Computed values

Calculations on Mg2VSbO6 in R3 with Boltzmann equation in r2SCAN+U (remark: without scattering by spins) yield a κ_lat anisotropy ratio (max/min) at room temperature from BTE calculations using r2SCAN with a Hubbard U correction of 1.02, a r2SCAN+U BTE phonon thermal conductivity κph in the direction of poorest heat conduction at room temperature of 12.89 W/(m·K) and an average lattice thermal conductivity at room temperature (r2SCAN+U) of 12.99 W/(m·K).
With linear response in r2SCAN, we obtain for hexagonal SnY3N2 in P6_3/mmc an electron-phonon coupling constant λ (r2SCAN) of 0.27.